DFT results

free-standing (112) slab of tetragonal (P42/nmc) Hf₀.₅Zr₀.₅O₂ with 8 cation layers, indexed on a 3.6 × 3.6 × 5.2 Å cell, Hf and Zr in alternate planes, with 1 × (O replaced by 2 F) on each face per 37 Å² cell by HSE06 on r2SCAN+rVV10 geometries (remark: not checked against measurements; it may have no barrier to the lower form; only metastable; the k-mesh can miss a band edge) => electron affinity (from the bulk band edge, face with the higher vacuum level) 3.96 eV, electron affinity (from the bulk band edge, face with the lower vacuum level) 3.72 eV